Formula; System; Functional; Remark; Result
the aqueous equilibrium [Ru(OH)2(H2O)4]⁺ ⇌ [Ru(OH)3(H2O)3] + H⁺; -; ωB97M-V/C-PCM//B3LYP-D4 with no outer waters and a literature proton hydration energy; the same calculation in ωB97M-V/SMD missed its lab check; pKa at 25 °C 5.9
TiN(111)/Hf₀.₅Zr₀.₅O₂ (orthorhombic)/TiN(111) + 5.6 O/nm²; "Zr atom (bonded to 6 O at 2.10 to 2.41 Å and 1 C at 2.17 Å; bonded to the added C; 2.7 Å into the orthorhombic Hf0.5Zr0.5O2 from the electrode's outer plane that the polarization points away from) at C on O's site (1.4 Å outside the electrode's outer plane that the polarization points away from) in a stack"; r2SCAN; "one small model of the interface; the oxide has a head-to-head domain wall"; "Bader charge of Zr (ground state) 2.49 e; gain of electrons on the atom with a core hole (in the bands within about 1 eV of the Fermi level) 0.78"